| compound | space group | case | experimental value | method | remark | result |
|---|---|---|---|---|---|---|
| BaTiO3 | Amm2 | -1.2% biaxial strain in the (001) plane | unstrained BaTiO3 (tetragonal, P4mm): smallest direct gap 3.13 eV (single crystal, 298 K, from k^2 extrapolation, optical absorption edge) | GW (G₀W₀@PBE) | - | calculated Eg^dir 3.995 eV |
| Ga2AsBi | P-4m2 | at 1.5 GPa | - | DFT-LDA | - | density of states within about 0.2 eV of the Fermi energy 0.393 states/eV per atom; mean Fermi velocity ⟨vF⟩ 10.57 10⁵ m/s |
| Fe2CoNi | P4/mmm | - | - | DFT-LDA | - | net magnetic moment μ 1.9 μB per atom |
| wurtzite ZnO | P63mc | +2.4% uniaxial strain along [0001], other dimensions held | - | DFT (PBE) | - | strain energy 4.109 meV/atom; stress along the uniaxial loading direction (positive for tension) 4.737 GPa |
| PbSnO2 | P4/nmm | - | - | r2SCAN+rVV10 | - | compression modulus 39 GPa |
| Pt3PdGeSi3 | Pm | at 16 GPa | - | PW91 | - | calculated band-gap energy 0.0 eV |
| InB3N3As | Pmm2 | - | - | r2SCAN+D3(BJ) | - | mean atomic volume 13 Å³ per atom |
| Au2Ag3Zn3 | P4mm | on the lattice of Au2Ag3Cu3 | - | DFT-LDA | doubtful | density of states within about 0.2 eV of the Fermi energy 0.231 states/eV per atom |
| ZrN (zirconium mononitride) | P63/mmc | (11-20) plane strained biaxially by -1.5% | - | r2SCAN meta-GGA | - | density of states within about 0.2 eV of the Fermi energy 0.247 states/eV per atom; strain energy 10.19 meV/atom; avg. in-plane stress (+ = tension) -9.024 GPa |
| PbSi5Ge6 | Cm | - | - | WC | - | E_form 0.1 eV atom⁻¹ |
| Y2ScInN4 | I-4m2 | - | - | DFT (PBEsol) | - | calculated Eg^dir 0.729 eV |
| ordered InSb0.4As0.6 | C2 | - | - | DFT (PBEsol) | - | mean atomic volume 31 Å³ per atom |